First-principles data

compound & space group & system & functional & computed least direct gap [eV] \\
\hline
Cs$_{3}$Nb$_{2}$AsSe$_{11}$ & Cc & lattice parameters and atomic positions from r2SCAN+rVV10 & G0W0@r²SCAN, plus r²SCAN's shift by spin-orbit coupling & 2.48 \\